- tantalum molybdenum sulfide TaMoS₄ in P-6m2, Sb_{Mo} defect, 1-in-4 replacement: LAK (remark: doubtful) DOS within ~0.4 eV of EF 0.420 states/eV per atom